When an Al dopant on a Zr site (Al_Zr) in SrZr4(AsO4)6 [R-3, rhombohedral] (site 6c at 0 0 0.15) is calculated with r²SCAN with HSE06 band edges (remark: further charges may be stable), the emission bandwidth at 300 K for electron capture by a center of charge 0 is 0.84 eV. We ran DFT (r2SCAN) on the La2Au3Ga4Al(0 0 1) surface [P-4m2, tetragonal] (a half-occupied layer of La termination above Au) and found that its vacuum work function is 2.20 eV.